Computed values

Co_n cluster (n = 5) on silylated α-cristobalite SiO$_{2}$(101) (OSiMe3 coverage 2.4 nm⁻², OH coverage 2.4 nm⁻²), unreacted on the surface; rev-vdW-DF2 (remark: the same calculation in r2SCAN+rVV10 missed its lab check; may include a change of the surface itself; an atom lies within the surface; rests on an intact structure that is metastable against reacting with the surface; the flat form may be barely stable, or a saddle; the flat form isn't level); flat-lying to heaped or upright conversion energy: -1.17 eV